Computed values

We ran r2SCAN on the YZr₂Sn(010) surface (#63) (remark: on (010), C next to Y, H to Sn and Y) and found that its dissociation barrier of adsorbed CH₄ (r2SCAN) is 1.46 eV, its dissociative adsorption barrier of gas-phase CH₄ (r2SCAN) is 1.25 eV and its E_TS for CH₄ dissociation in r2SCAN is 1.25 eV.